Ga at the Σ13 (431)[1̄11] symmetric tilt grain boundary in bcc Mo, 1 solute atom per 1.01 nm²; DFT (PBEsol) (remark: the same calculation in r2SCAN missed its lab check); ΔE_seg for the most stable segregation site, bulk Mo substitutional reference (negative = attractive): -0.39 eV